Computed values

GGA-PBEsol run on ZrTiAs, (100) surface slab, thickness of about 8 Å, with substitution of the outermost Ti by V finished: net moment = 0.27 μB/atom
GGA-PBEsol run on orthorhombic K4H3Cl (space group #65), neutral hydrogen-site vacancy (V_H) (site 1 of 2), calculated in a cell of 48 atoms finished: net spin moment of the cell = 1 μB, largest spin moment on one atom = 0.025 μB